Simulation summary

Compound  Symmetry  Case  Theory  Remark  Surface formation energy [J/m²]
pyrite PdN2  Pa-3  (001) surface, 4.8 Å film  r2SCAN  doubtful: the cells may differ in a second way, such as a distortion that only some of them made, so their differences needn't come from the stated change  -0.01
(1 1 0) Zn$_3$S$_2$Se surface  Cmc2$_1$, No. 36  film thickness 3.8 Å  r²SCAN+SOC  -  0.37